First-principles data

formula  space group  system  method  remark  result
LaRu4Cu3O12  Im-3  substitutional F impurity at the O site, 1-in-24 replacement  PBEsol  -  substitution energy -0.12 eV
TiGeO4  P2_1/c  -  r2SCAN+rVV10  doubtful: it includes the strain energy of another functional's geometry  ΔE_f -2.65 eV/atom